Relaxed structures from a DFT study of an N vacancy near the interface of SiO2 on GaN(1-100)

They can include metastable forms and reference structures, such as a clean host or a free molecule. Learned potentials proposed many of the starting structures, and made any amorphous part.

A periodic cell (Ga80H4N79O70Si35, charge -1), relaxed in HSE06:
268
Lattice="12.7344 0 0 0 10.3688 0 -0.7418 0.9081 25.2844" pbc="T T T"
N 10.872 4.683 0.417
Ga 10.886 2.707 0.603
N 4.541 4.822 0.646
Ga 1.369 8.03 0.633
N 1.445 10.022 0.618
Ga 1.383 2.779 0.711
N 7.68 4.589 0.694
N 1.375 4.731 0.687
Ga 10.914 7.911 0.677
Ga 7.699 8.001 0.688
N 10.835 9.867 0.656
Ga 4.567 2.863 0.824
Ga 4.51 8.04 0.849
N 4.596 9.997 0.846
Ga 7.708 2.677 0.943
N 7.674 9.971 0.911
Ga 12.5 0.215 1.523
Ga 9.305 5.339 1.536
Ga 12.462 5.403 1.492
N 12.489 2.166 1.582
Ga 2.936 5.47 1.628
N 9.299 7.288 1.598
N 12.535 7.355 1.609
Ga 9.329 0.188 1.733
Ga 2.963 0.267 1.72
N 9.38 2.13 1.716
N 2.959 2.22 1.705
Ga 6.142 5.407 1.663
N 2.879 7.413 1.726
N 6.13 7.351 1.691
Ga 6.127 0.25 1.85
N 6.093 2.189 1.838
Ga 12.488 2.791 3.432
N 9.301 4.728 3.386
N 12.484 4.756 3.355
Ga 9.308 7.94 3.445
N 12.525 9.938 3.384
Ga 9.355 2.777 3.521
Ga 2.937 2.851 3.526
N 2.933 4.809 3.46
N 6.119 4.782 3.494
Ga 6.129 7.979 3.531
Ga 12.519 7.973 3.47
N 9.331 9.895 3.525
N 2.948 9.971 3.52
Ga 6.128 2.834 3.614
Ga 2.882 8.013 3.584
N 6.129 9.93 3.617
Ga 10.895 5.37 4.313
N 10.897 7.314 4.308
Ga 1.337 0.233 4.4
N 10.939 2.097 4.395
N 1.335 2.199 4.394
N 7.753 2.158 4.443
Ga 1.312 5.448 4.385
Ga 4.519 5.434 4.414
Ga 7.743 5.389 4.386
N 7.732 7.334 4.409
N 4.518 7.378 4.436
Ga 10.957 10.502 4.409
Ga 4.523 0.237 4.471
Ga 7.757 0.201 4.456
N 4.517 2.192 4.462
N 1.303 7.397 4.554
N 10.82 4.665 6.124
Ga 10.904 2.76 6.215
Ga 1.327 2.856 6.232
N 7.72 4.749 6.221
N 1.306 4.82 6.22
N 4.535 4.787 6.243
Ga 11.025 7.746 6.229
Ga 7.758 7.985 6.246
N 10.992 9.818 6.244
N 1.38 10.004 6.233
Ga 4.54 2.839 6.278
Ga 7.76 2.796 6.269
Ga 4.554 8.014 6.276
N 7.761 9.935 6.273
N 4.548 9.968 6.285
Ga 1.307 8.05 6.553
Ga 12.351 5.558 7.014
N 2.935 2.215 7.149
N 12.493 2.182 7.143
Ga 2.924 5.438 7.144
Ga 6.145 5.42 7.146
Ga 9.32 5.383 7.129
N 9.332 7.331 7.143
Ga 9.392 10.527 7.147
Ga 2.951 0.258 7.175
N 9.338 2.124 7.181
N 6.151 2.184 7.164
N 3.025 7.372 7.24
N 6.158 7.369 7.166
Ga -0.204 10.594 7.172
Ga 6.159 10.597 7.162
Ga -0.219 2.884 8.94
N -0.209 4.862 8.906
Ga 0.061 8.09 8.931
Ga 6.177 2.844 8.986
Ga 9.355 2.828 9.002
Ga 2.971 2.861 8.967
N 2.97 4.81 8.977
N 6.183 4.796 8.989
N 9.367 4.779 8.981
Ga 6.186 8.014 8.998
Ga 9.435 8.007 8.957
N -0.182 10.046 9.024
N 2.978 9.99 9.005
N 6.167 9.966 8.985
N 9.378 9.963 8.995
Ga 3.004 8.034 9.081
N 1.373 2.225 9.848
N 4.578 2.197 9.865
N 7.752 2.215 9.944
N 10.948 2.235 9.924
Ga 7.792 5.412 9.916
Ga 1.375 5.492 9.882
Ga 4.574 5.458 9.868
Ga 10.966 5.456 9.893
N 7.816 7.364 9.851
N 11.077 7.409 9.853
Ga 1.403 10.627 9.944
Ga 4.575 10.604 9.907
Ga 7.764 10.625 9.86
Ga 10.968 10.636 9.902
N 4.609 7.404 9.993
N 1.509 7.414 10.172
Ga 1.388 2.9 11.623
Ga 7.811 8.048 11.626
Ga 4.569 2.866 11.656
Ga 10.958 2.883 11.748
N 4.581 4.821 11.674
N 1.372 4.852 11.699
Ga 11.024 8.027 11.697
N 4.559 9.976 11.732
N 7.747 9.993 11.666
N 10.975 9.975 11.715
Ga 7.734 2.848 11.797
N 7.809 4.79 11.784
N 10.931 4.834 11.767
Ga 4.611 8.04 11.846
N 1.416 9.969 11.773
Ga 1.463 8.042 12.031
N 2.963 2.254 12.509
N -0.153 2.174 12.601
N 9.361 2.167 12.621
Ga 2.997 5.438 12.631
Ga 6.172 5.393 12.637
N 6.29 7.349 12.607
N 9.377 7.445 12.609
Ga 9.355 10.6 12.571
N 6.109 2.157 12.717
Ga -0.193 5.399 12.722
Ga -0.181 10.57 12.682
Ga 2.988 10.643 12.719
Ga 6.163 10.56 12.657
Ga 9.371 5.465 12.779
N -0.209 7.351 12.894
N 3.154 7.385 13.128
H 9.391 2.439 13.603
Si 2.903 2.895 14.144
O 2.886 4.478 14.136
Si 0.048 2.794 14.223
O -0.188 4.371 14.231
O 6.009 4.426 14.17
Si 6.42 7.983 14.244
Si 9.266 8.198 14.216
O 6.138 9.552 14.183
O 9.205 9.791 14.17
H 2.936 10.323 14.207
Si 5.767 2.86 14.314
O -0.207 9.639 14.261
Si 12.177 8.098 14.489
O 9.455 5.058 14.569
O 1.516 2.338 14.771
O 4.28 2.392 14.808
Si 3.688 7.487 14.885
O 7.883 7.618 14.86
O 10.638 7.766 14.922
O 11.669 1.959 15.045
O 5.269 7.103 14.961
O 6.665 2.175 15.436
O 0.19 7.412 15.743
O 3.72 8.92 15.689
O 2.905 6.455 15.85
Si 9.352 4.739 16.137
O 7.894 4.165 16.506
Si 11.367 2.329 16.579
O 10.372 3.566 16.576
Si 7.263 2.734 16.819
O 8.241 1.517 17.151
O 9.606 5.893 17.24
O 0.018 2.761 17.272
Si 3.909 9.172 17.289
O 10.774 1.064 17.385
Si 0.11 7.595 17.359
Si 2.807 6.43 17.473
O 0.404 9.169 17.591
O 2.8 10.3 17.646
O 1.262 6.599 17.914
O 3.639 7.724 17.978
O 5.289 9.644 18.016
O 6.29 2.981 18.069
Si 9.369 1.109 18.184
O 3.431 5.114 18.166
O 11.497 7.28 18.172
Si 1.447 10 18.481
Si 10.121 6.559 18.61
Si 0.434 2.524 18.809
O 9.039 10.057 18.793
O 0.819 0.984 19.046
O 1.651 3.479 19.112
O 8.953 7.548 19.117
O 9.437 2.258 19.322
Si 3.104 4.048 19.347
O 4.153 2.835 19.397
Si 5.736 2.583 19.52
Si 5.632 9.869 19.609
O 1.85 9.035 19.686
O 6.038 1.042 19.842
O 11.968 2.948 19.781
Si 8.565 8.931 19.827
O 10.421 5.63 19.929
O 6.952 9.012 20.042
Si 10.605 2.411 20.434
O 4.321 9.579 20.536
O 6.391 3.439 20.733
O 3.111 4.704 20.812
Si 2.92 8.798 20.85
O 3.316 7.257 20.928
O 10.893 0.932 20.975
O 8.152 5.349 21.148
O 5.463 5.829 21.237
O 9.432 9.118 21.196
Si 9.753 5.103 21.319
O 10.087 3.523 21.474
Si 6.684 4.802 21.544
Si 3.866 5.903 21.544
O 12.058 9 21.783
Si 10.714 9.924 21.799
O 2.055 9.166 22.152
O 10.323 5.777 22.708
Si 0.577 9.298 22.808
O 3.454 5.802 23.115
O 0.299 10.879 23.133
O 6.7 4.676 23.162
O 10.505 10.415 23.313
O 8.191 11.026 23.843
O 2.608 0.881 23.866
O 5.402 11.061 23.903
O 8.247 6.601 23.96
Si 9.855 6.456 24.117
O 5.597 6.797 24.132
O 0.546 8.438 24.166
Si 9.725 1.014 24.304
Si 1.079 1.281 24.29
Si 6.876 5.845 24.259
O 10.07 2.576 24.373
O 0.775 2.843 24.387
Si 4.008 6.611 24.392
O 10.425 7.909 24.388
Si 4.008 1.287 24.526
H 6.963 8.735 24.453
Si 6.837 1.154 24.558
O 4.05 2.88 24.565
O 3.446 8.085 24.56
O 6.923 2.726 24.659
H 0.668 5.973 25.007

A periodic cell (Ga80H4N79O70Si35, charge -2, net moment 1 μB), relaxed in HSE06:
268
Lattice="12.7344 0 0 0 10.3688 0 -0.7418 0.9081 25.2844" pbc="T T T"
N 10.875 4.697 0.411
Ga 10.89 2.721 0.604
N 4.55 4.836 0.641
Ga 1.376 8.041 0.627
N 10.835 9.882 0.649
N 1.451 10.035 0.607
Ga 1.387 2.791 0.709
N 7.685 4.601 0.69
N 1.381 4.743 0.682
Ga 10.917 7.923 0.67
Ga 7.703 8.013 0.681
Ga 4.573 2.877 0.825
Ga 4.521 8.053 0.835
N 4.604 10.011 0.834
Ga 7.714 2.689 0.948
N 7.677 9.985 0.902
Ga 12.504 0.227 1.523
Ga 9.312 5.355 1.544
Ga 12.47 5.418 1.495
N 12.493 2.178 1.573
Ga 2.941 5.481 1.629
N 9.299 7.302 1.583
N 12.539 7.37 1.585
Ga 9.331 0.202 1.732
Ga 2.97 0.278 1.715
N 9.385 2.144 1.715
N 2.965 2.23 1.697
Ga 6.149 5.421 1.669
N 2.895 7.423 1.698
N 6.137 7.364 1.685
Ga 6.131 0.262 1.849
N 6.097 2.201 1.837
N 12.488 4.765 3.346
Ga 12.492 2.807 3.43
N 9.308 4.743 3.387
Ga 9.317 7.951 3.442
N 12.525 9.95 3.374
Ga 9.36 2.796 3.525
Ga 2.941 2.859 3.526
N 2.944 4.812 3.452
N 6.126 4.792 3.494
Ga 6.136 7.991 3.535
Ga 12.526 7.979 3.458
N 9.331 9.908 3.516
N 2.954 9.979 3.506
Ga 6.132 2.844 3.619
Ga 2.895 8.018 3.562
N 6.132 9.942 3.611
Ga 10.91 5.384 4.331
N 10.903 7.319 4.277
Ga 1.339 0.246 4.394
Ga 10.956 0.16 4.403
N 10.944 2.121 4.387
N 1.337 2.211 4.384
N 7.758 2.171 4.443
Ga 1.315 5.449 4.387
Ga 4.522 5.442 4.417
Ga 7.752 5.403 4.391
N 7.739 7.347 4.404
N 4.526 7.386 4.424
Ga 4.523 0.242 4.472
Ga 7.761 0.211 4.459
N 4.52 2.199 4.46
N 1.328 7.387 4.483
N 10.842 4.669 6.13
Ga 10.912 2.766 6.223
Ga 1.324 2.851 6.238
N 1.307 4.808 6.218
N 4.535 4.795 6.244
N 7.732 4.767 6.225
Ga 11.139 7.808 6.202
N 10.959 9.893 6.229
N 1.386 10.037 6.217
Ga 4.537 2.846 6.281
Ga 7.764 2.814 6.274
Ga 4.532 8.011 6.276
Ga 7.783 7.99 6.25
N 7.754 9.942 6.27
N 4.547 9.968 6.28
Ga 1.189 8.063 6.493
N 2.939 2.213 7.15
Ga 2.906 5.447 7.141
Ga 6.148 5.427 7.144
Ga 9.355 5.404 7.126
Ga 12.372 5.565 7.107
N 9.383 7.35 7.122
Ga 9.382 10.547 7.146
N 9.332 2.141 7.186
N 6.151 2.188 7.16
N 12.494 2.172 7.154
N 2.974 7.381 7.207
N 6.159 7.375 7.155
Ga -0.211 10.579 7.166
Ga 2.946 10.621 7.169
Ga 6.155 10.597 7.158
Ga 0.054 7.997 8.908
Ga 9.443 7.994 8.945
Ga -0.222 2.831 8.968
Ga 2.962 2.848 8.967
Ga 6.172 2.839 8.983
Ga 9.353 2.824 9.005
N -0.21 4.769 8.986
N 2.964 4.797 8.978
N 6.178 4.791 8.988
N 9.365 4.774 8.983
Ga 6.178 8.01 8.99
N -0.194 10.001 9.018
N 2.974 9.972 8.999
N 6.161 9.963 8.983
N 9.367 9.952 8.991
Ga 2.971 8.014 9.057
N 7.81 7.358 9.843
N 1.382 2.178 9.86
N 4.575 2.186 9.864
N 7.745 2.206 9.944
N 10.929 2.196 9.94
Ga 7.789 5.407 9.908
Ga 10.965 5.433 9.906
Ga 1.366 5.471 9.896
Ga 4.564 5.451 9.861
N 11.051 7.382 9.886
Ga 1.39 10.582 9.937
Ga 4.564 10.591 9.899
Ga 7.76 10.616 9.856
Ga 10.963 10.601 9.899
N 4.6 7.397 9.978
N 1.528 7.384 10.211
Ga 1.385 2.876 11.622
Ga 7.806 8.035 11.619
Ga 4.563 2.856 11.65
N 1.372 4.826 11.721
N 4.575 4.812 11.674
Ga 11.013 8.007 11.706
N 4.552 9.963 11.729
N 7.74 9.981 11.665
N 10.968 9.955 11.724
Ga 7.73 2.837 11.792
Ga 10.952 2.862 11.752
N 7.802 4.78 11.784
N 10.918 4.811 11.79
Ga 4.599 8.025 11.832
N 1.41 9.948 11.781
Ga 1.461 8.021 12.04
N 2.964 2.241 12.517
N -0.156 2.155 12.61
N 9.351 2.152 12.628
Ga 2.991 5.426 12.637
Ga 6.165 5.383 12.63
N 6.283 7.34 12.608
N 9.363 7.433 12.624
Ga 6.155 10.547 12.649
Ga 9.348 10.585 12.569
N 6.105 2.146 12.717
Ga -0.199 5.377 12.728
Ga -0.187 10.549 12.682
Ga 2.983 10.627 12.715
Ga 9.362 5.453 12.781
N -0.217 7.33 12.91
N 3.162 7.371 13.148
H 9.375 2.424 13.61
Si 2.908 2.882 14.147
O 2.902 4.465 14.149
Si 0.051 2.777 14.225
O -0.191 4.353 14.247
O 6.007 4.418 14.169
Si 6.416 7.976 14.242
Si 9.257 8.19 14.222
O 6.131 9.545 14.183
O 9.198 9.784 14.175
H 2.938 10.314 14.206
Si 5.766 2.851 14.307
O -0.215 9.623 14.271
Si 12.168 8.082 14.492
O 9.431 5.054 14.581
O 1.52 2.329 14.78
O 4.285 2.378 14.817
Si 3.694 7.475 14.887
O 7.874 7.617 14.874
O 10.628 7.759 14.936
O 5.275 7.097 14.98
O 11.676 1.942 15.056
O 6.677 2.178 15.431
O 3.72 8.91 15.697
O 0.181 7.397 15.751
O 2.911 6.449 15.863
Si 9.341 4.736 16.145
O 7.884 4.172 16.54
Si 11.36 2.326 16.579
O 10.352 3.55 16.573
Si 7.251 2.735 16.821
O 8.226 1.518 17.17
O 9.617 5.886 17.249
O 0.001 2.771 17.284
Si 3.913 9.168 17.29
O 10.767 1.062 17.392
Si 0.113 7.592 17.362
Si 2.811 6.43 17.482
O 0.41 9.166 17.589
O 2.809 10.299 17.651
O 1.265 6.599 17.925
O 3.642 7.724 17.991
O 5.295 9.642 18.017
O 6.259 2.972 18.059
Si 9.365 1.117 18.192
O 3.435 5.116 18.182
O 11.502 7.284 18.184
Si 1.452 9.999 18.478
Si 10.126 6.56 18.614
Si 0.43 2.524 18.814
O 9.038 10.068 18.81
O 0.818 0.983 19.04
O 1.652 3.476 19.11
O 8.958 7.554 19.117
O 9.44 2.273 19.321
O 4.148 2.836 19.425
Si 3.1 4.05 19.359
Si 5.733 2.582 19.523
Si 5.636 9.868 19.609
O 1.851 9.037 19.686
O 6.04 1.042 19.844
O 11.976 2.947 19.8
Si 8.568 8.933 19.835
O 10.424 5.634 19.935
O 6.954 9.011 20.046
Si 10.604 2.417 20.439
O 4.324 9.58 20.535
O 6.404 3.44 20.725
O 3.093 4.71 20.822
Si 2.922 8.801 20.85
O 3.318 7.26 20.93
O 10.882 0.932 20.969
O 8.153 5.355 21.143
O 5.456 5.819 21.228
O 9.434 9.114 21.204
Si 9.753 5.109 21.324
O 10.084 3.528 21.478
Si 6.685 4.804 21.542
Si 3.862 5.905 21.549
O 12.062 9.013 21.778
Si 10.714 9.929 21.804
O 2.059 9.18 22.147
O 10.328 5.784 22.707
Si 0.581 9.314 22.804
O 3.454 5.808 23.118
O 0.307 10.896 23.123
O 6.703 4.678 23.156
O 10.509 10.432 23.312
O 8.194 11.045 23.831
O 2.615 0.903 23.853
O 8.25 6.601 23.943
O 5.408 11.085 23.889
Si 9.856 6.467 24.118
O 5.605 6.797 24.113
O 0.551 8.45 24.156
Si 9.726 1.031 24.305
Si 1.084 1.297 24.285
Si 6.881 5.847 24.258
O 10.071 2.593 24.367
O 0.779 2.859 24.379
Si 4.018 6.621 24.392
O 10.416 7.926 24.37
H 6.954 8.751 24.444
Si 4.014 1.306 24.521
O 3.47 8.102 24.537
Si 6.842 1.171 24.555
O 4.056 2.899 24.56
O 6.93 2.743 24.66
H 0.675 5.987 25.003
